DFT results

PET-OMat-S (machine-learned potential) gives tetragonal Pd6FeMg (space group P4/mmm) (remark: without LO-TO splitting) a highest phonon wavenumber at q = 0 (without LO–TO splitting) of 247 1/cm.
PBEsol gives monoclinic K4Te3Se (space group Pm) (remark: without LO-TO splitting) a highest phonon wavenumber at q = 0 (without LO–TO splitting) of 174 1/cm.